Calculated properties

| Compound | Space group | System | Theory | net magnetic moment μ [μ_B/atom] |
|---|---|---|---|---|
| cobalt platinum ruthenium silicide CoPt₂RuSi₄ | Pm | pressure: 6 GPa | PBEsol | 0.00 |